Formula	Space group	Method	Remark	Formation energy per atom [eV per atom]	measured
Ga2Al2BAs5	R3m	PET-OMat-S (machine-learned potential)	-	-0.20	-
Ag₄CuSc	R3m	PET-MAD-S 1.6 (machine-learned potential)	-	-0.07	-
CoGeNi₂PtSi	Imm2	SOGGA	doubtful: it includes the strain energy of another functional's geometry	-0.46	-
CoNb2Se6	C2/m	r2SCAN+rVV10	-	-0.71	-
molybdenum monophosphide	Pnma	DFT-PBEsol	-	-0.68	-
trinickel carbide	P6₃22	PET-OMat-S (machine-learned potential)	-	0.03	Ni3C (R-3c): formation enthalpy = 9.2 kcal/mol, or 0.0997 eV/atom (298 K)
AgScTe₂	P-3m1	DFT-r2SCAN	-	-0.94	-
Hf₂Ni₂Ti	Immm	DFT (LDA)	doubtful: it includes the strain energy of another functional's geometry	-0.35	-
Br₆LaPu	P-3	DFT-r2SCAN	doubtful: it includes the strain energy of another functional's geometry	-2.25	-
HgPb₂SnTe₄	P2/m	DFT-HSE06	doubtful: it includes the strain energy of another functional's geometry	-0.29	-
Al₂Cr	I4₁/amd	optB86b-vdW	doubtful: it includes the strain energy of another functional's geometry	-0.03	-
MgCu2SiS2TeSe	Cm	DFT-PBEsol	-	-0.53	-
Mg6SnO8	Fm-3m	DFT-r2SCAN	-	-2.69	-
K2RuBr6	C2/m	vdW-DF	doubtful: it includes the strain energy of another functional's geometry	-1.29	-
PtZr₅	Cmmm	PET-OMat-S (machine-learned potential)	-	-0.33	-
NiPd₈Pt₃Tl₄	I4/mmm	MACE-MPA-0 (machine-learned potential)	-	-0.13	-